Relaxed structures from a DFT study of Pt on Ru's site at the coherent twin boundary on (10-11) in Ru (P63/mmc)

They can include metastable forms and reference structures, such as a clean host or a free molecule. Learned potentials proposed many of the starting structures, and made any amorphous part.

A guest at one site (PtRu251), relaxed in r2SCAN:
252
Lattice="0 -9.7272 0 9.465 4.8636 0 0 0 37.0777" pbc="T T T"
Ru 8.111 -4.65 0.803
Ru 2.704 -4.617 0.808
Ru 5.41 -4.645 0.803
Ru 1.341 0.187 0.796
Ru 4.068 0.187 0.796
Ru 6.763 0.214 0.803
Ru 9.463 0.219 0.803
Pt 2.704 -7.266 1.143
Ru 1.353 -2.403 1.143
Ru 4.055 -2.403 1.143
Ru 6.77 -2.405 1.146
Ru 9.447 -2.405 1.148
Ru 5.427 2.459 1.148
Ru 8.104 2.459 1.146
Ru 6.762 -5.769 2.856
Ru 1.342 -5.75 2.873
Ru 4.067 -5.75 2.873
Ru 2.704 -0.908 2.856
Ru 5.411 -0.913 2.851
Ru 8.111 -0.905 2.856
Ru 9.463 3.951 2.851
Ru 1.341 -8.397 3.215
Ru 2.704 -3.523 3.203
Ru 5.412 -3.528 3.203
Ru 8.113 -3.529 3.201
Ru 4.067 1.33 3.215
Ru 6.761 1.335 3.201
Ru 9.461 1.335 3.203
Ru 2.704 -6.903 4.925
Ru 5.411 -6.904 4.926
Ru 1.352 -2.042 4.924
Ru 4.057 -2.042 4.924
Ru 6.758 -2.042 4.924
Ru 9.463 -2.041 4.926
Ru 8.116 2.822 4.924
Ru 0.005 -9.518 5.237
Ru 1.348 -4.658 5.246
Ru 4.061 -4.658 5.246
Ru 6.762 -4.66 5.244
Ru 2.704 0.202 5.243
Ru 5.404 0.21 5.237
Ru 8.112 0.203 5.244
Ru 1.352 -8.031 6.945
Ru -0.001 -3.169 6.943
Ru 2.704 -3.171 6.942
Ru 5.409 -3.169 6.943
Ru 8.114 -3.171 6.943
Ru 4.056 1.696 6.945
Ru 6.759 1.693 6.943
Ru 2.704 -5.752 7.33
Ru 0 -5.747 7.332
Ru 5.409 -5.747 7.332
Ru 1.351 -0.881 7.334
Ru 4.057 -0.881 7.334
Ru 6.763 -0.885 7.337
Ru 8.11 3.979 7.337
Ru -0.001 -9.182 9.218
Ru 1.352 -6.942 9.22
Ru 4.057 -6.942 9.22
Ru 1.353 -4.317 9.222
Ru 4.056 -4.317 9.222
Ru 6.76 -4.318 9.221
Ru 0.001 -2.077 9.219
Ru 2.704 -2.077 9.218
Ru 5.408 -2.077 9.219
Ru 8.113 -2.078 9.22
Ru 2.704 0.545 9.218
Ru 5.409 0.545 9.218
Ru 8.114 0.545 9.221
Ru 6.761 2.785 9.22
Ru 0 -5.747 11.106
Ru 2.704 -5.747 11.105
Ru 5.409 -5.747 11.106
Ru 1.352 -0.884 11.106
Ru 4.056 -0.884 11.106
Ru 6.76 -0.885 11.106
Ru 8.113 3.979 11.106
Ru 1.352 -8.033 11.496
Ru 0 -3.17 11.495
Ru 2.704 -3.17 11.495
Ru 5.408 -3.17 11.495
Ru 8.113 -3.17 11.496
Ru 4.056 1.694 11.496
Ru 6.761 1.694 11.496
Ru 0 -9.523 13.194
Ru 1.352 -4.66 13.195
Ru 4.056 -4.66 13.195
Ru 6.761 -4.66 13.195
Ru 2.704 0.204 13.195
Ru 5.409 0.204 13.194
Ru 8.113 0.203 13.195
Ru 0 -6.907 13.515
Ru 2.704 -6.907 13.515
Ru 5.409 -6.907 13.515
Ru 1.352 -2.043 13.515
Ru 4.057 -2.043 13.515
Ru 6.761 -2.043 13.516
Ru 8.113 2.821 13.516
Ru 1.352 -8.392 15.236
Ru 0 -3.529 15.236
Ru 2.704 -3.529 15.236
Ru 5.408 -3.529 15.236
Ru 8.113 -3.529 15.236
Ru 4.057 1.335 15.236
Ru 6.761 1.335 15.236
Ru 1.352 -5.771 15.582
Ru 4.056 -5.771 15.582
Ru 6.761 -5.771 15.582
Ru 0 -0.907 15.582
Ru 2.704 -0.907 15.582
Ru 5.408 -0.907 15.582
Ru 8.113 -0.907 15.582
Ru 0 -7.266 17.289
Ru 2.704 -7.266 17.289
Ru 1.352 -2.402 17.289
Ru 4.057 -2.402 17.289
Ru 6.761 -2.403 17.289
Ru 5.409 2.461 17.289
Ru 8.113 2.461 17.289
Ru 0 -4.647 17.63
Ru 2.704 -4.647 17.63
Ru 5.409 -4.647 17.63
Ru 8.113 -4.647 17.63
Ru 1.352 0.217 17.63
Ru 4.056 0.217 17.63
Ru 6.761 0.216 17.63
Ru 1.352 -6.138 19.343
Ru 4.056 -6.138 19.343
Ru 6.761 -6.138 19.343
Ru 0 -1.274 19.343
Ru 2.704 -1.274 19.343
Ru 5.409 -1.274 19.343
Ru 8.113 -1.274 19.343
Ru 0 -8.382 19.684
Ru 1.352 -3.518 19.684
Ru 4.056 -3.518 19.684
Ru 6.761 -3.518 19.684
Ru 2.704 1.345 19.684
Ru 5.409 1.345 19.684
Ru 8.113 1.345 19.684
Ru 0 -5.014 21.391
Ru 2.704 -5.014 21.391
Ru 5.409 -5.014 21.391
Ru 8.113 -5.014 21.391
Ru 1.352 -0.15 21.391
Ru 4.056 -0.15 21.391
Ru 6.761 -0.15 21.391
Ru 1.352 -7.256 21.737
Ru 4.056 -7.256 21.737
Ru 0 -2.392 21.737
Ru 2.704 -2.392 21.737
Ru 5.409 -2.392 21.737
Ru 8.113 -2.392 21.737
Ru 6.761 2.472 21.737
Ru 0 -8.742 23.458
Ru 1.352 -3.878 23.458
Ru 4.056 -3.878 23.458
Ru 6.761 -3.878 23.458
Ru 2.704 0.985 23.458
Ru 5.408 0.985 23.458
Ru 8.113 0.985 23.458
Ru 0 -6.125 23.778
Ru 2.704 -6.124 23.778
Ru 5.409 -6.125 23.778
Ru 1.352 -1.261 23.778
Ru 4.056 -1.261 23.778
Ru 6.761 -1.261 23.778
Ru 8.113 3.603 23.778
Ru 1.352 -7.615 25.477
Ru 4.056 -7.615 25.477
Ru 0 -2.751 25.477
Ru 2.704 -2.752 25.477
Ru 5.409 -2.751 25.477
Ru 8.113 -2.751 25.477
Ru 6.761 2.112 25.477
Ru 1.352 -5.037 25.867
Ru 4.057 -5.037 25.867
Ru 6.761 -5.037 25.867
Ru 0 -0.173 25.867
Ru 2.704 -0.173 25.867
Ru 5.408 -0.173 25.867
Ru 8.113 -0.173 25.867
Ru 1.352 -8.707 27.753
Ru 0 -6.467 27.753
Ru 2.704 -6.467 27.754
Ru 5.408 -6.467 27.753
Ru 0 -3.843 27.753
Ru 2.704 -3.843 27.754
Ru 5.408 -3.843 27.753
Ru 8.113 -3.843 27.754
Ru 1.352 -1.603 27.753
Ru 4.056 -1.603 27.753
Ru 6.761 -1.603 27.754
Ru 4.056 1.02 27.753
Ru 6.761 1.021 27.754
Ru 8.113 3.261 27.754
Ru 1.351 -5.037 29.639
Ru 4.057 -5.037 29.639
Ru 6.761 -5.038 29.639
Ru 0 -0.174 29.639
Ru 2.704 -0.175 29.639
Ru 5.408 -0.174 29.639
Ru 8.113 -0.174 29.639
Ru 1.351 -7.615 30.029
Ru 4.057 -7.615 30.029
Ru 0 -2.753 30.03
Ru 2.704 -2.753 30.03
Ru 5.409 -2.753 30.03
Ru 8.112 -2.752 30.03
Ru 6.762 2.112 30.03
Ru 2.704 -6.126 31.726
Ru 5.41 -6.125 31.731
Ru 1.352 -1.263 31.729
Ru 4.056 -1.263 31.729
Ru 6.76 -1.261 31.729
Ru 9.464 -1.261 31.731
Ru 8.113 3.602 31.729
Ru 0 -8.743 32.05
Ru 1.352 -3.881 32.048
Ru 4.056 -3.881 32.048
Ru 6.762 -3.877 32.047
Ru 2.704 0.988 32.05
Ru 5.409 0.984 32.05
Ru 8.111 0.986 32.047
Ru 1.351 -7.26 33.767
Ru 4.057 -7.26 33.767
Ru 2.704 -2.393 33.767
Ru 5.41 -2.393 33.772
Ru 8.112 -2.395 33.77
Ru 6.762 2.469 33.77
Ru 9.464 2.47 33.772
Ru 0.005 -5.02 34.123
Ru 2.704 -5.013 34.118
Ru 5.403 -5.02 34.123
Ru 8.112 -5.014 34.117
Ru 1.35 -0.151 34.113
Ru 4.058 -0.151 34.113
Ru 6.762 -0.15 34.117
Ru 1.351 -3.518 35.825
Ru 4.058 -3.518 35.825
Ru 6.761 -3.52 35.825
Ru 9.463 -3.521 35.824
Ru 2.704 1.326 35.8
Ru 5.411 1.342 35.824
Ru 8.113 1.344 35.825
Ru 1.346 -6.132 36.149
Ru 4.063 -6.132 36.149
Ru 6.762 -6.139 36.165
Ru 2.704 -1.278 36.163
Ru 5.412 -1.278 36.167
Ru 8.112 -1.275 36.165
Ru 9.462 3.585 36.167

A guest at one site (PtRu251), relaxed in r2SCAN:
252
Lattice="0 -9.7272 0 9.465 4.8636 0 0 0 37.0777" pbc="T T T"
Ru 0.001 -4.648 0.806
Ru 2.703 -4.648 0.806
Ru 5.418 -4.646 0.803
Ru 8.095 -4.646 0.801
Pt 1.352 0.216 0.804
Ru 4.074 0.218 0.801
Ru 6.752 0.218 0.803
Ru 1.352 -2.433 1.141
Ru 4.058 -2.406 1.146
Ru 6.758 -2.4 1.146
Ru 5.411 2.463 1.146
Ru 8.111 2.458 1.146
Ru 2.715 -7.238 1.153
Ru 9.454 -2.375 1.153
Ru 1.352 -5.767 2.858
Ru 4.06 -5.768 2.853
Ru 6.76 -5.77 2.855
Ru 2.711 -0.914 2.872
Ru 5.41 -0.907 2.855
Ru 8.109 -0.904 2.853
Ru 9.458 3.95 2.872
Ru 1.352 -8.374 3.226
Ru 2.705 -3.531 3.202
Ru 5.409 -3.528 3.201
Ru 8.111 -3.527 3.202
Ru 4.058 1.337 3.202
Ru 6.76 1.336 3.201
Ru 9.464 1.333 3.202
Ru 2.706 -6.906 4.927
Ru 5.409 -6.907 4.923
Ru 1.352 -2.044 4.922
Ru 4.05 -2.036 4.917
Ru 6.76 -2.044 4.923
Ru 9.463 -2.042 4.927
Ru 8.119 2.827 4.917
Ru -0.001 -9.52 5.247
Ru 1.352 -4.66 5.247
Ru 4.058 -4.659 5.242
Ru 6.759 -4.659 5.244
Ru 2.705 0.208 5.247
Ru 5.41 0.205 5.244
Ru 8.111 0.204 5.242
Ru 1.352 -8.036 6.943
Ru 0 -3.167 6.944
Ru 2.704 -3.167 6.944
Ru 5.41 -3.172 6.946
Ru 8.112 -3.169 6.942
Ru 4.057 1.694 6.942
Ru 6.76 1.691 6.946
Ru 0 -5.746 7.333
Ru 2.704 -5.746 7.333
Ru 5.409 -5.749 7.333
Ru 1.352 -0.885 7.336
Ru 4.057 -0.885 7.331
Ru 6.761 -0.886 7.333
Ru 8.112 3.978 7.331
Ru 0.001 -9.182 9.221
Ru 1.352 -6.94 9.219
Ru 4.056 -6.942 9.219
Ru 1.352 -4.317 9.219
Ru 4.057 -4.318 9.218
Ru 6.759 -4.318 9.219
Ru 2.706 -2.078 9.22
Ru 5.408 -2.077 9.22
Ru 8.113 -2.078 9.219
Ru 2.704 0.545 9.221
Ru 5.41 0.546 9.219
Ru 8.113 0.546 9.218
Ru 6.761 2.786 9.22
Ru 9.464 2.786 9.22
Ru 0 -5.749 11.106
Ru 2.704 -5.749 11.106
Ru 5.408 -5.748 11.105
Ru 1.352 -0.884 11.105
Ru 4.057 -0.884 11.106
Ru 6.761 -0.884 11.105
Ru 8.112 3.979 11.106
Ru 1.352 -8.033 11.495
Ru 0 -3.171 11.496
Ru 2.704 -3.171 11.496
Ru 5.409 -3.17 11.496
Ru 8.113 -3.17 11.496
Ru 4.057 1.694 11.496
Ru 6.761 1.693 11.496
Ru 0 -9.524 13.195
Ru 1.352 -4.66 13.195
Ru 4.056 -4.66 13.195
Ru 6.76 -4.66 13.195
Ru 2.704 0.204 13.195
Ru 5.409 0.203 13.195
Ru 8.113 0.204 13.195
Ru 0 -6.907 13.515
Ru 2.704 -6.907 13.515
Ru 5.409 -6.907 13.515
Ru 1.352 -2.043 13.515
Ru 4.056 -2.043 13.515
Ru 6.761 -2.043 13.515
Ru 8.113 2.821 13.515
Ru 1.352 -8.393 15.236
Ru 0 -3.529 15.236
Ru 2.704 -3.529 15.236
Ru 5.409 -3.529 15.236
Ru 8.113 -3.529 15.236
Ru 4.056 1.335 15.236
Ru 6.761 1.335 15.236
Ru 1.352 -5.771 15.582
Ru 4.056 -5.771 15.582
Ru 6.761 -5.771 15.582
Ru 0 -0.908 15.582
Ru 2.704 -0.908 15.582
Ru 5.408 -0.908 15.582
Ru 8.113 -0.907 15.582
Ru 0 -7.266 17.289
Ru 2.704 -7.266 17.289
Ru 1.352 -2.403 17.289
Ru 4.056 -2.403 17.289
Ru 6.761 -2.403 17.289
Ru 5.409 2.461 17.289
Ru 8.113 2.461 17.289
Ru 0 -4.647 17.63
Ru 2.704 -4.647 17.63
Ru 5.408 -4.647 17.63
Ru 8.113 -4.647 17.63
Ru 1.352 0.216 17.63
Ru 4.056 0.216 17.63
Ru 6.761 0.216 17.63
Ru 1.352 -6.138 19.343
Ru 4.056 -6.138 19.343
Ru 6.761 -6.138 19.343
Ru 0 -1.274 19.343
Ru 2.704 -1.274 19.343
Ru 5.409 -1.274 19.343
Ru 8.113 -1.274 19.343
Ru 0 -8.382 19.684
Ru 1.352 -3.519 19.684
Ru 4.056 -3.519 19.684
Ru 6.761 -3.519 19.684
Ru 2.704 1.345 19.684
Ru 5.409 1.345 19.684
Ru 8.113 1.345 19.684
Ru 0 -5.014 21.391
Ru 2.704 -5.014 21.391
Ru 5.409 -5.014 21.391
Ru 8.113 -5.014 21.391
Ru 1.352 -0.15 21.391
Ru 4.056 -0.15 21.391
Ru 6.761 -0.15 21.391
Ru 1.352 -7.256 21.737
Ru 4.056 -7.256 21.737
Ru 0 -2.392 21.737
Ru 2.704 -2.392 21.737
Ru 5.409 -2.392 21.737
Ru 8.113 -2.392 21.737
Ru 6.761 2.471 21.737
Ru 0 -8.742 23.458
Ru 1.352 -3.878 23.457
Ru 4.056 -3.878 23.458
Ru 6.761 -3.878 23.457
Ru 2.704 0.985 23.458
Ru 5.408 0.985 23.457
Ru 8.113 0.985 23.458
Ru 0 -6.125 23.778
Ru 2.704 -6.125 23.778
Ru 5.408 -6.125 23.778
Ru 1.352 -1.261 23.778
Ru 4.056 -1.261 23.778
Ru 6.761 -1.261 23.778
Ru 8.113 3.602 23.778
Ru 1.352 -7.615 25.477
Ru 4.056 -7.615 25.477
Ru 0 -2.751 25.477
Ru 2.704 -2.751 25.477
Ru 5.409 -2.751 25.477
Ru 8.113 -2.752 25.477
Ru 6.761 2.112 25.477
Ru 1.352 -5.037 25.868
Ru 4.056 -5.037 25.868
Ru 6.761 -5.037 25.867
Ru 0 -0.173 25.867
Ru 2.704 -0.173 25.867
Ru 5.408 -0.173 25.867
Ru 8.113 -0.174 25.868
Ru 1.352 -8.707 27.754
Ru 0 -6.467 27.754
Ru 2.704 -6.467 27.754
Ru 5.408 -6.467 27.753
Ru 0 -3.843 27.753
Ru 2.704 -3.843 27.753
Ru 5.409 -3.843 27.753
Ru 8.113 -3.843 27.754
Ru 1.352 -1.602 27.753
Ru 4.057 -1.603 27.753
Ru 6.761 -1.603 27.753
Ru 4.056 1.02 27.754
Ru 6.761 1.02 27.753
Ru 8.112 3.26 27.753
Ru 1.352 -5.037 29.641
Ru 4.056 -5.038 29.639
Ru 6.759 -5.037 29.64
Ru 0 -0.174 29.639
Ru 2.704 -0.174 29.639
Ru 5.41 -0.174 29.64
Ru 8.113 -0.174 29.639
Ru 1.352 -7.614 30.03
Ru 4.057 -7.615 30.03
Ru 0.001 -2.753 30.03
Ru 2.704 -2.753 30.03
Ru 5.408 -2.752 30.029
Ru 8.112 -2.751 30.03
Ru 6.761 2.112 30.029
Ru 2.705 -6.128 31.729
Ru 5.41 -6.124 31.726
Ru 1.352 -1.259 31.731
Ru 4.057 -1.262 31.729
Ru 6.759 -1.261 31.726
Ru 9.464 -1.265 31.729
Ru 8.112 3.601 31.729
Ru -0.001 -8.745 32.048
Ru 4.057 -3.88 32.049
Ru 6.762 -3.878 32.05
Ru 2.705 0.982 32.048
Ru 5.407 0.986 32.05
Ru 8.113 0.984 32.049
Ru 1.352 -3.877 32.05
Ru 1.352 -7.255 33.77
Ru 4.052 -7.262 33.776
Ru 2.708 -2.394 33.768
Ru 5.409 -2.392 33.77
Ru 8.117 -2.399 33.776
Ru 6.76 2.472 33.77
Ru 9.461 2.469 33.768
Ru -0.001 -5.015 34.117
Ru 2.705 -5.015 34.117
Ru 5.406 -5.015 34.116
Ru 8.111 -5.016 34.114
Ru 1.352 -0.154 34.115
Ru 4.059 -0.152 34.114
Ru 6.764 -0.152 34.116
Ru 1.352 -3.525 35.823
Ru 4.06 -3.52 35.824
Ru 6.762 -3.519 35.825
Ru 9.453 -3.515 35.812
Ru 2.716 1.348 35.812
Ru 5.408 1.344 35.825
Ru 8.109 1.343 35.824
Ru 2.715 -1.297 36.148
Ru 9.454 3.567 36.148
Ru 1.352 -6.139 36.164
Ru 4.059 -6.133 36.169
Ru 6.759 -6.14 36.164
Ru 5.41 -1.277 36.164
Ru 8.111 -1.27 36.169
